Computed values

At the r2SCAN meta-GGA level, BaCu3 [R-3m] (no spin) shows a V/N of 22.7 Å³/atom.

At the r2SCAN meta-GGA level, Ba3Sn4Ge2 (barium tin germanide) [P3m1] shows a volumetric mass density of 5.72 g/cm3, a ΔE vs. competing phases of 18 meV per atom, an atomisation energy per atom of 3.65 eV per atom and a N(E_F) of 0.03 per eV per atom.

According to r2SCAN meta-GGA, Sr3GdAl8O16 (strontium gadolinium aluminum oxide) [P21] has a ΔE_f of -3.26 eV per atom.

At the r2SCAN meta-GGA level, Sc2BiTe [P-6m2] shows a volumetric mass density of 6.62 g/cm3, a ΔE vs. competing phases of -18 meV per atom, an atomisation energy per atom of 4.27 eV per atom and a N(E_F) of 0.46 per eV per atom.